compound; case; method; remark; result
hydrogen interstitial (H_i) in the vicinity of the monolayer MoS2/a-Al2O3 interface; 0.1 Å into the monolayer MoS2 from interface 2, bonded to 1 O at charge +1, bonded to 1 Al at charge -1; HSE06+D3(BJ); "one site in one model; one charge is only metastable; includes a wider rearrangement of the stack; not converged with the cell's size; its depth differs with its charge; this method missed its lab check"; "+1/0 transition energy above the valence-band top of single-layer MoS2 4.29 eV; (+1/0) thermodynamic charge transition level referenced to the conduction-band minimum of monolayer MoS2, positive downward -2.17 eV; Et − Ev (+1/0), a-Al2O3 5.42 eV; thermodynamic transition level (+1/0), energy below the conduction band minimum of amorphous Al2O3 0.02 eV"
S_O near the interface of monolayer MoS2 capped with amorphous HfO2; 1.4 Å into the amorphous HfO2 from interface 2, at a site bonded to 4 Hf; r2SCAN+rVV10; "one site in one model; a metastable level in HSE06; includes a wider rearrangement of the stack; not converged with the cell's size; the same calculation in HSE06 missed its lab check"; +2/+1 transition energy above the valence-band top of single-layer MoS2 1.44 eV